Ni3Zn2Si in P4/mmm, (001) surface, no spin; r²SCAN; E_surf: 1.58 J/m^2
W3C2O2 in R-3m; r²SCAN; mass per unit volume: 12.97 g/cm3; energy of cohesion: 7.38 eV/atom; Fermi-level density of states: 0.10 per eV per atom
(1 0 -1) Ag2Sr4O5 surface in C2/m; r²SCAN; E_surf: 0.73 J/m^2
YCuOTe in P4/nmm; the study of doping limits (r²SCAN, against HSE06's band edges); p-type doping limit above the VBM: -0.47 eV; E_CBM − E_pin for n-type doping: 1.81 eV